Computed values

We ran an independent-particle absorption spectrum (r2SCAN, shifted to HSE06's gap) on Mg₃ReH₇ (P6₃/mmc) and found that its theoretical absorption onset relative to the band gap is 0.13 eV, its double refraction for 589 nm light is 0.048 and its real part of the complex refractive index at 589 nm is 2.23.
In experiments on GeSe2 (phase not stated), the refractive index is 2.83 (at 589 nm, middle principal value). When GeSe₂ (germanium diselenide) (Fdd2) (gap: HSE06, wavelength: 589, thickness: 500) is calculated with an independent-particle absorption spectrum (r2SCAN, shifted to HSE06's gap), the theoretical absorption onset relative to the band gap is 0.05 eV, the real part of the complex refractive index at 589 nm is 2.80 and the double refraction for 589 nm light is 0.096.
When Ca₂TiWO₆ (P2₁/c) (gap: HSE06, wavelength: 470, thickness: 500) is calculated with an independent-particle absorption spectrum (r2SCAN+U, shifted to HSE06's gap), the theoretical absorption onset relative to the band gap is 0.64 eV, the real part of the complex refractive index at 470 nm is 2.03 and the double refraction for 470 nm light is 0.149.
When Hg₂GeO₄ (Pnma) (gap: HSE06, wavelength: 589, thickness: 500) is calculated with an independent-particle absorption spectrum (r2SCAN, shifted to HSE06's gap), the theoretical absorption onset relative to the band gap is 0.28 eV, the real part of the complex refractive index at 589 nm is 2.36 and the double refraction for 589 nm light is 0.306.
We ran an independent-particle absorption spectrum (r2SCAN, shifted to HSE06's gap) on melilite-type Ba₂MgGe₂O₇ (gap: HSE06, wavelength: 193, thickness: 500) and found that its theoretical absorption onset relative to the band gap is 0.19 eV, its real part of the complex refractive index at 193 nm is 2.05 and its double refraction for 193 nm light is 0.099.
When ScGaO₃ (C2/m) (gap: HSE06, wavelength: 589, thickness: 500) is calculated with an independent-particle absorption spectrum (r2SCAN, shifted to HSE06's gap), the theoretical absorption onset relative to the band gap is 0.07 eV, the real part of the complex refractive index at 589 nm is 1.92 and the double refraction for 589 nm light is 0.069.
When Hg₂WO₄ (mercurous tungstate) (C2/c) (gap: G0W0, wavelength: 589, thickness: 500) is calculated with an independent-particle absorption spectrum (r2SCAN, shifted to G0W0's gap), the theoretical absorption onset relative to the band gap is 0.16 eV, the real part of the complex refractive index at 589 nm is 2.38 and the double refraction for 589 nm light is 0.467.
When SrBi₂O₆ (P3̄1m) is calculated with an independent-particle absorption spectrum (r2SCAN, shifted to HSE06's gap), the theoretical absorption onset relative to the band gap is 0.30 eV.
When Ba₂CdAsP (Cmc2₁) (gap: own, wavelength: 589, thickness: 500) is calculated with DFT (r2SCAN), the theoretical absorption onset relative to the band gap is 0.30 eV, the theoretical Kane parameter Ep for the transition across the lowest direct bandgap is 0.40 eV, the real part of the complex refractive index at 589 nm is 3.77 and the double refraction for 589 nm light is 0.223.
When Ba₃SiO₅ (tribarium silicate) (I4/mcm) is calculated with an independent-particle absorption spectrum (r2SCAN, shifted to HSE06's gap), the theoretical absorption onset relative to the band gap is 0.54 eV, the double refraction for 589 nm light is 0.010 and the real part of the complex refractive index at 589 nm is 1.87.
When Ca5Ga2As6 (Pbam) is calculated with an independent-particle absorption spectrum (r2SCAN, shifted to HSE06's gap), the theoretical absorption onset relative to the band gap is 0.62 eV, the double refraction for 589 nm light is 0.189 and the real part of the complex refractive index at 589 nm is 3.62.
We ran an independent-particle absorption spectrum (r2SCAN, shifted to G0W0's gap) on Ba2MgH6 (P-3m1) (gap: G0W0, wavelength: 589, thickness: 500) and found that its theoretical absorption onset relative to the band gap is 0.19 eV, its real part of the complex refractive index at 589 nm is 2.00 and its double refraction for 589 nm light is 0.023.
We ran an independent-particle absorption spectrum (r2SCAN, shifted to HSE06's gap) on ordered Al₂CSe₀.₅S₀.₅ (P3m1) and found that its theoretical absorption onset relative to the band gap is 0.75 eV, its double refraction for 589 nm light is 0.096 and its real part of the complex refractive index at 589 nm is 2.52.
When SrCu₂O₂ (I4₁/amd) is calculated with an independent-particle absorption spectrum (r2SCAN+rVV10, shifted to HSE06's gap), the theoretical absorption onset relative to the band gap is 0.02 eV, the double refraction for 589 nm light is 0.087 and the real part of the complex refractive index at 589 nm is 2.37.
When CsMnH3 (R-3m) is calculated with an independent-particle absorption spectrum (r2SCAN, shifted to HSE06's gap), the theoretical absorption onset relative to the band gap is 0.39 eV, the double refraction for 589 nm light is 0.467 and the real part of the complex refractive index at 589 nm is 2.19.
Measurements on FeF3 (R-3c) find a refractive index of 1.54 (rhombohedral, single crystal, at 525 nm). We ran an independent-particle absorption spectrum (r2SCAN+rVV10, shifted to HSE06's gap) on rhombohedral iron(III) fluoride (gap: HSE06, wavelength: 589, thickness: 500) and found that its theoretical absorption onset relative to the band gap is 0.00 eV, its real part of the complex refractive index at 589 nm is 1.65 and its double refraction for 589 nm light is 0.021.
We ran an independent-particle absorption spectrum (r2SCAN, shifted to HSE06's gap) on Na₃Mg₂SbS₆ (C2/m) (gap: HSE06, wavelength: 225, thickness: 500) and found that its theoretical absorption onset relative to the band gap is 0.24 eV, its real part of the complex refractive index at 225 nm is 3.44 and its double refraction for 225 nm light is 0.182.
When Mg2Ge2As3P (C2) (gap: own, wavelength: 800, thickness: 500) is calculated with DFT (r2SCAN), the theoretical absorption onset relative to the band gap is 0.19 eV, the theoretical Kane parameter Ep for the transition across the lowest direct bandgap is 4.06 eV, the real part of the complex refractive index at 800 nm is 3.22 and the double refraction for 800 nm light is 0.100.
We ran an independent-particle absorption spectrum (r2SCAN, shifted to HSE06's gap) on Cu2MgSiSe3S (Cm) and found that its theoretical absorption onset relative to the band gap is 0.08 eV, its double refraction for 589 nm light is 0.130 and its real part of the complex refractive index at 589 nm is 2.74.
We ran an independent-particle absorption spectrum (r2SCAN, shifted to HSE06's gap) on In₂SnTe (I4̄2d) and found that its theoretical absorption onset relative to the band gap is 0.10 eV, its double refraction for 589 nm light is 0.174 and its real part of the complex refractive index at 589 nm is 4.01.
When KHoO₂ (R3̄m) (gap: own, wavelength: 589, thickness: 500) is calculated with DFT (r2SCAN) (remark: 4f levels left out), the theoretical absorption onset relative to the band gap is 0.23 eV, the theoretical Kane parameter Ep for the transition across the lowest direct bandgap is 2.43 eV, the real part of the complex refractive index at 589 nm is 1.84 and the double refraction for 589 nm light is 0.077.
We ran an independent-particle absorption spectrum (r2SCAN+rVV10, shifted to HSE06's gap) on MgIn₂Te₄ (magnesium indium telluride) (I4̄) and found that its theoretical absorption onset relative to the band gap is 0.04 eV, its double refraction for 589 nm light is 0.028 and its real part of the complex refractive index at 589 nm is 3.30.
We ran an independent-particle absorption spectrum (r2SCAN, shifted to HSE06's gap) on huntite-type YGa3(BO3)4 (R32) and found that its theoretical absorption onset relative to the band gap is 0.34 eV, its double refraction for 589 nm light is 0.063 and its real part of the complex refractive index at 589 nm is 1.79.
When Tb₄O₄S₃ (Amm2) (gap: own, wavelength: 589, thickness: 500) is calculated with DFT (r2SCAN) (remark: 4f levels left out), the theoretical absorption onset relative to the band gap is 0.62 eV, the theoretical Kane parameter Ep for the transition across the lowest direct bandgap is 0.00 eV, the real part of the complex refractive index at 589 nm is 2.42 and the double refraction for 589 nm light is 0.603.